Calculated properties

With r2SCAN with the coupling to phonons, we obtain for MoScC$_2$ (P6$_3$/mmc) a linear specific heat coefficient at the r2SCAN level of 26.98 mJ/(mol K²).
With DFT (r2SCAN), we obtain for the Th$_5$Pb$_3$O$_4$(118) surface (P4/mmm) a workfunction of 3.01 eV.